First-principles data

When triclinic C10H10Cl6OZr (P-1, no. 2) is calculated with r2SCAN+rVV10, the conduction-band effective mass is 16.00 mₑ.

When triclinic Na2SO4·8H2O (P-1, no. 2) is calculated with r2SCAN+rVV10, the conduction-band effective mass is 0.52 mₑ.